Simulation summary

tetragonal CuRu₄Nb₃ (100) surface (space group I4/mmm), 11.0 Å thick layer
functional: HISS
workfunction: 4.6 eV